Simulation summary

We ran PBE+D4 on Ga2AsSb (space group No. 115) (P = 2 GPa) and found that its average volume per atom is 25.0 Å3/atom.